First-principles data

formula, method, remark, result
Er on ZnS(110), r2SCAN with HSE06 band edges, this method failed a lab check: a barrier's change between two contacts on one III–V crystal; this method failed a lab check: a barrier's change between two nitrides or other such compounds on Si or Ge; 4f levels left out, n-type SBH 0.61 eV; p-type SBH 2.74 eV
CrB-type TaB(010) deposited on orthorhombic GeAsSe(001), r2SCAN+rVV10, this method failed a lab check: work of separation, interfacial work of separation 2.99 J/m^2
Re(10-10)–ML ZrS2 interface, r2SCAN+rVV10, the sheet didn't stay whole, unrelaxed separation energy per unit area 2.906 J/m^2; interlayer distance 1.604 angstrom; work function Φ of the contact 4.827 eV; vacuum level shift on adding the 2D layer 0.409 eV
amorphous Nd0.9Si0.1O1.55 on GaN, r2SCAN with hybrid band edges, a learned potential made the glass; this method failed a lab check: barrier for electrons; 4f levels left out, conduction band offset of Nd0.9Si0.1O1.55 with respect to GaN 1.884 eV
tetragonal SmSF(001) covered by cubic MgAl2O4(100), r2SCAN+rVV10 with HSE06 band edges, 4f levels left out, valence band offset of MgAl2O4 with respect to SmSF -2.10 eV; conduction band offset of MgAl2O4 with respect to SmSF 3.13 eV
P-62m Pd2Si(10-10) on P42/mnm MgH2(100), r2SCAN+rVV10, -, minimum interfacial distance 1.66 angstrom; interface dipole potential 0.62 eV
hexagonal YSi2(11-20) deposited on cubic HfO2(111), r2SCAN+rVV10, -, minimum interfacial distance 2.12 angstrom; interface dipole potential 0.12 eV
"In0.8125Al0.1875As/AlSb heterostructure, strained to GaSb (110)", HSE06 with spin–orbit coupling, -, conduction band offset of AlSb with respect to In0.8125Al0.1875As 1.254 eV; valence band offset of In0.8125Al0.1875As with respect to AlSb -0.300 eV; theoretical E_g(In0.8125Al0.1875As) 0.479 eV; theoretical E_g(AlSb) 1.433 eV
largely disordered CdSc on amorphous ZrO2 with 2 O/nm² between them, DFT (r2SCAN), a learned potential made the glass; this method failed its lab check, WF_eff 3.441 eV
TaPd3 on Si(110), r2SCAN with HSE06 band edges, this method failed its lab check, n-type SBH 0.57 eV; p-type SBH 0.55 eV
"AlP0.5Sb0.5/Zn0.625Cd0.375Se heterostructure, strained to AlP0.5Sb0.5 (110)", HSE06 with spin–orbit coupling, this method failed a lab check: barrier for electrons, conduction band offset of Zn0.625Cd0.375Se with respect to AlP0.5Sb0.5 -0.533 eV
Ir(111) deposited on V-terminated V2AlC(0001) (211 MAX type), r2SCAN+rVV10, this method failed its lab check, interfacial work of separation 6.43 J/m^2; work of adhesion (limited to the metal's work of cohesion) 5.81 J/m^2; equilibrium wetting angle θ_eq 0 degrees
monoclinic Cu2SnS3(010) deposited on orthorhombic Sc2Se3(001), r2SCAN+rVV10, -, interfacial work of separation 1.17 J/m^2; minimum interfacial distance 2.58 angstrom; interface dipole potential 0.50 eV
Zr5Si3 on 4H-SiC(0001), r2SCAN with HSE06 band edges, this method failed its lab check, n-type SBH 0.98 eV; p-type SBH 2.15 eV
SiGe(001)–HfMo2 interface, DFT (r2SCAN), -, areal energy density of the interface 0.21 J/m^2
Si(111)–TaSi2 interface, DFT (r2SCAN), -, areal energy density of the interface 1.82 J/m^2